DFT results

compound	symmetry	case	theory	result
1T-PtTe2	-	point defect Ge_Te, 1 out of 18	hybrid DFT (HSE06)	density of states within about 0.4 eV of the Fermi level 0.240 states/eV per atom
GaZn2Ir4Ti	P4/mmm	point defect Mg_Ti, 1 out of 4	DFT-PBEsol	density of states within about 0.4 eV of the Fermi level 0.285 states/eV per atom
AuTa4C2As	P-6m2	point defect Sb_As, 1 out of 4	DFT (r2SCAN)	density of states within about 0.4 eV of the Fermi level 0.342 states/eV per atom
Cr3B2	P4/mbm	point defect V_B[0], 30-site supercell	DFT (r2SCAN)	density of states within about 0.4 eV of the Fermi level 0.704 states/eV per atom
ScPd14Ag	P4/mmm	neutral Sc-on-Pd antisite (site 3 of 5), 32-atom cell	hybrid DFT (HSE06)	density of states within about 0.4 eV of the Fermi level 0.651 states/eV per atom
Zn2Pd2SrBa	P-3m1	point defect Mg_Zn, 1 out of 8	DFT-PBEsol	density of states within about 0.4 eV of the Fermi level 0.416 states/eV per atom
In5Ti2	P4/mbm	-	DFT-PBEsol	density of states within about 0.4 eV of the Fermi level 0.661 states/eV per atom
BiIrO4	P-1	point defect V_Bi[0], 36-site supercell	DFT (r2SCAN)	density of states within about 0.4 eV of the Fermi level 0.615 states/eV per atom
TaReSi	P31m	Ti substituting for Ta, 1 in 9	optB86b-vdW	density of states within about 0.4 eV of the Fermi level 0.572 states/eV per atom
Al3PdLa3Si2	P31m	point defect Sn_Si, 1 out of 12	DFT-PBEsol	density of states within about 0.4 eV of the Fermi level 0.490 states/eV per atom
ordered W0.5Mo0.5Ge2	Cmmm	-	DFT-PBEsol	density of states within about 0.4 eV of the Fermi level 0.258 states/eV per atom
Ga2AgSc8	C2/m	point defect V_Sc[0] (10-fold site), 33-site supercell	DFT-PBEsol	density of states within about 0.4 eV of the Fermi level 1.273 states/eV per atom
SnPd2	Pnma	point defect Ni_Sn, 1 out of 8	DFT (r2SCAN)	density of states within about 0.4 eV of the Fermi level 0.473 states/eV per atom
Al4Ba2Si3Ge	P-4m2	-	DFT (LDA)	density of states within about 0.4 eV of the Fermi level 0.360 states/eV per atom
Hf3ZrRh2	P4mm	W substituting for Zr, 1 in 4	hybrid DFT (HSE06)	density of states within about 0.4 eV of the Fermi level 0.520 states/eV per atom
A15 Mo3Ge	-	point defect Mg_Ge, 1 out of 8	HISS	density of states within about 0.4 eV of the Fermi level 0.380 states/eV per atom
Ni9Si2Sb	P4/mmm	neutral Sb vacancy, 48-atom cell	optB86b-vdW	density of states within about 0.4 eV of the Fermi level 0.803 states/eV per atom
Ca3Ag2Zn	C2/m	Cd substituting for Ag, 1 in 8	MS-PBEl	density of states within about 0.4 eV of the Fermi level 0.678 states/eV per atom
Co5GaB2	Immm	-	DFT-PBEsol	density of states within about 0.4 eV of the Fermi level 0.921 states/eV per atom; spin polarisation near the Fermi level -35.79 %; shear modulus (Hill average) 98.64 GPa; Young's modulus (Hill average) 260.2 GPa; largest spin moment on one atom 1.450 μB; Poisson's ratio (Hill average) 0.319
PdNb2	Fmmm	point defect Mo_Nb, 1 out of 18	HISS	density of states within about 0.4 eV of the Fermi level 0.531 states/eV per atom
Ni3Cu3Al2	R3m	-	hybrid DFT (HSE06)	density of states within about 0.4 eV of the Fermi level 0.358 states/eV per atom
Pt4SrB	P6/mmm	point defect Al_Pt (6-fold site), 1 out of 24	hybrid DFT (HSE06)	density of states within about 0.4 eV of the Fermi level 0.278 states/eV per atom
Mo5Nb7	Cmmm	point defect Ti_Mo (next to 4 Mo and 4 Nb), 1 out of 10	DFT (r2SCAN)	density of states within about 0.4 eV of the Fermi level 0.930 states/eV per atom
AlFe2Si	Pm-3m	point defect V_Si[0] (site 1 of 2), 32-site supercell	DFT-PBEsol	density of states within about 0.4 eV of the Fermi level 0.777 states/eV per atom; spin polarisation near the Fermi level -41.04 %; net spin moment of the cell 7.675 μB; largest spin moment on one atom 0.963 μB
Ir12MoTa11	Cm	-	SCAN+rVV10	density of states within about 0.4 eV of the Fermi level 0.687 states/eV per atom
CuZrGeAs	P4/nmm	point defect Zn_Cu, 1 out of 8	r2SCAN+rVV10	density of states within about 0.4 eV of the Fermi level 0.222 states/eV per atom
Ti4CuGaN2	P-6m2	neutral Ga-on-N antisite, 32-atom cell	WC	density of states within about 0.4 eV of the Fermi level 0.601 states/eV per atom
Zr2Nb5C3	R-3m	-	r2SCAN+D3(BJ)-ATM	density of states within about 0.4 eV of the Fermi level 0.709 states/eV per atom
Sn6ScLa	P4/mmm	point defect V_La[0], 32-site supercell	SG4	density of states within about 0.4 eV of the Fermi level 0.538 states/eV per atom
BaZn2Al4Ga	Immm	-	DFT-PBEsol	density of states within about 0.4 eV of the Fermi level 0.287 states/eV per atom; energy of mixing from BaZn2Al5 and BaZn2Ga5 in the Immm structure 4.991 meV/atom
ZnRh3La2Si4	P-4m2	point defect Co_Rh (5-fold site), 1 out of 12	DFT (r2SCAN)	density of states within about 0.4 eV of the Fermi level 0.577 states/eV per atom
WNbTa2S8	Pmm2	point defect Br_S (site 4 of 4), 1 out of 32	DFT (LDA)	density of states within about 0.4 eV of the Fermi level 0.505 states/eV per atom